Calculated properties

We ran PBEsol on HSE06 geometries on S on As's site next to a vacancy of Ga in zinc-blende GaAs in F-43m (charge 0, spin 1, about Cs symmetry, nucleus: As with 3 Ga at 2.44 to 2.46 Å, with the most spin, mean of 2 alike) (remark: the ground state is unsure) and found that its arsenic-75 quadrupolar coupling constant C_Q is 23.9 MHz and its site spin magnetisation (Voronoi-cell integration) is 0.294 electrons.